AlCd$_2$AgSe$_4$ (I-42m), neutral V$_{\mathrm{Se}}$, 32-atom cell | HSEsol | calculated widest DOS gap near the Fermi level E$_F$: 1.931 eV | calculated E$_{LUMO}$ − E$_{HOMO}$: 1.931 eV
MgCu4Bi (F-43m), Pt substituting for Cu, 1 in 16 | PBEsol | substitution energy E$_{sub}$: -0.8 eV
ZnRhHfSc (P4mm), (110) facet, 6.9 Å film | LDA | specific surface energy: 2.0 J m⁻²
Ca$_5$Ge$_3$ (I4/mcm), neutral V$_{\mathrm{Ca}}$ (4-fold site), 32-atom cell, Ge-rich | optB88-vdW (remark: doubtful: it includes the strain energy of another functional's geometry) | energy of formation: 0.9 eV
SnVSSe$_3$ (Pm), 2D slab, 1 layer | r²SCAN+D3(BJ) | total magnetic moment per atom: 0.2 μB per atom
chalcopyrite AlCuTe$_2$, Au$_{\mathrm{Al}}$, 1 in 10 | SevenNet-0 (machine-learned potential) | substitution energy E$_{sub}$: 0.9 eV
Cu$_2$CaO$_3$ (Pmmn), In$_{\mathrm{Ca}}$, 1 in 8 | HSE06 (remark: doubtful: it includes the strain energy of another functional's geometry) | substitution energy E$_{sub}$: 3.0 eV
Ru$_3$TaGe$_2$, slab model of the (101) surface, about 11 Å thick (on the ordered crystal's own axes), with Pt for the outermost Ru | r2SCAN | work function φ: 5.0 eV
PbCuF4 (C2/m) | BEEF-vdW | largest local magnetic moment (spin contribution): 0.684 Bohr magnetons
Ga$_5$IrZr (P4/mmm) | r2SCAN | electronic DOS in a window of about ±0.4 eV centered on the Fermi energy: 0.341 states/eV per atom
CoAuF$_6$ (P-1), 2D slab, 3 layers | rMS-RPBEl | total magnetic moment per atom: 0.5 μB per atom
GaZn$_3$O$_4$ (I-42m), neutral H$_{\mathrm{i}}$, 32-atom cell, from the pure elements | r2SCAN | energy of formation: 0.2 eV
SnRh$_2$Cr (P4/mmm), Ni$_{\mathrm{Cr}}$, 1 in 8 | r2SCAN (remark: doubtful) | a: 4.141 angstrom | length of lattice vector c: 3.548 angstrom | mean distance between the dopant and its 12 nearest neighbours: 2.775 angstrom | per-atom volume change ΔV/V$_0$: -0.808 %
In$_3$Ag$_5$ (P3m1) | r2SCAN | a: 3.110 angstrom | length of lattice vector c: 19.14 angstrom
HgIn4As4Se (R3m), (11-20) surface, 4.3 Å film | r²SCAN+D3(BJ)+SOC (remark: doubtful: it includes the strain energy of another functional's geometry) | specific surface energy: 0.5 J m⁻²
famatinite-type Ga$_3$InN$_4$, (100) facet, 9.3 Å film | r²SCAN+rVV10 | EA: 3.9 eV
IrCa$_3$Ba (R-3m), Cs$_{\mathrm{Ba}}$, 1 in 7 | r2SCAN | electronic DOS in a window of about ±0.4 eV centered on the Fermi energy: 0.717 states/eV per atom
Co7Al11Ge (P1), close pair | vdW-DF2 (remark: doubtful: it includes the strain energy of another functional's geometry) | E$_{int}$ of the pair (< 0 for attraction): 0.321 eV
Ge$_2$MnTe$_4$ (R-3m), Bi$_{\mathrm{Mn}}$, 1 in 4 | optB86b-vdW | electronic DOS in a window of about ±0.4 eV centered on the Fermi energy: 0.430 states/eV per atom | spin polarization near the Fermi level: 31.95 % | net magnetic moment of the simulation cell (spin only): 9.641 Bohr magnetons | largest local magnetic moment (spin contribution): 3.483 Bohr magnetons
AlTiN$_2$ (R-3m) | LDA (remark: doubtful: it includes the strain energy of another functional's geometry) | E$_f$: -1.8 eV per atom
HfGe$_3$Si$_2$N$_8$ (C2/m) | DD-r²SCANH | calculated widest DOS gap near the Fermi level E$_F$: 2.596 eV | calculated E$_{LUMO}$ − E$_{HOMO}$: 2.596 eV
Bi$_3$SbSe$_6$ (P2$_1$/m) | N12 | effective mass of electrons: 0.19 m₀
Ga5Al3As8 (R3m), Be substituting for Al (site 2 of 3), 1 in 9 | PET-OMat-S (machine-learned potential) | substitution energy E$_{sub}$: 0.8 eV
Ga$_6$P$_3$As$_2$Sb (Cm), neutral V$_{\mathrm{Ga}}$ (site 5 of 6), 36-atom cell | HSE06 | calculated widest DOS gap near the Fermi level E$_F$: 0.940 eV | calculated E$_{LUMO}$ − E$_{HOMO}$: 0.000 eV